- the reaction Al(CH3)3* + RhCl(PF3)2* → Al(CH3)3Cl* + Rh(PF3)2* on Rh(111): RPBE//rev-vdW-DF2 (remark: this method puts whole depositions too far uphill; a pose with a barely broken bond is lower) reaction energy E_rxn, non-interacting separate adsorbates 0.53 eV